## rhenium heptoxide (No. 14)
r2SCAN results
energy of formation: -1.63 eV/atom
measured: Re2O7 (P212121): formation enthalpy -297.5 kcal/mol, or -1.433 eV/atom (298 K)

## CdSiF6 (R-3)
r2SCAN results
energy of formation: -3.09 eV/atom

## CuZrSb2 (No. 59)
r2SCAN results
energy of formation: -0.38 eV/atom

## VCuSi (P4/nmm)
LDA results
energy of formation: -0.35 eV/atom

## NdLa3Si4O5N6 (No. 198)
r2SCAN results
energy of formation: -2.38 eV/atom

## Fe8LaCa3As8 (No. 123)
r2SCAN results
energy of formation: -0.62 eV/atom

## Bi2Rh3Sc2 (No. 123)
r2SCAN results
energy of formation: -0.65 eV/atom

## wülfingite (zinc(II) hydroxide)
r2SCAN results
energy of formation: -1.28 eV/atom
measured: formation enthalpy -153.66 kcal/mol (rhombic, 298 K)

## PtYCa (No. 62)
r2SCAN results
energy of formation: -0.91 eV/atom

## C3Bi2Se2 (C2/m), no spin
r2SCAN results
energy of formation: -0.14 eV/atom

## ZnCu2SiSeS3 (No. 8)
r2SCAN results
energy of formation: -0.62 eV/atom

## ThCuLuS4 (No. 91)
r2SCAN results
energy of formation: -1.78 eV/atom

## GaIn2CsSb2Te2 (No. 119)
r2SCAN+rVV10 results
energy of formation: -0.53 eV/atom

## delta-V2LiO5
PBE0 results
energy of formation: -2.50 eV/atom

## MgGa2Se4 (Pbam)
r2SCAN+rVV10 results
energy of formation: -0.87 eV/atom

## GaSbO3 (No. 62)
HSE06+D3 results
energy of formation: -1.54 eV/atom

## Ag3VS4 (I-42m)
r2SCAN+rVV10 results
energy of formation: -0.46 eV/atom

## Au4CuRb (No. 187)
r2SCAN results
energy of formation: -0.15 eV/atom

## suanite (magnesium pyroborate)
r2SCAN results
energy of formation: -2.85 eV/atom

## GaTi2VO8 (Pc)
r2SCAN+rVV10 results
energy of formation: -2.86 eV/atom

## Sc5SiS4 (I4/m)
r2SCAN results
energy of formation: -1.88 eV/atom

## ZrNa2TeO6 (No. 146)
r2SCAN results
energy of formation: -2.21 eV/atom

## Ga2GeO5 (P2/m)
r2SCAN results
energy of formation: -1.95 eV/atom

## YBi3O6 (P-1)
r2SCAN+U results
energy of formation: -1.97 eV/atom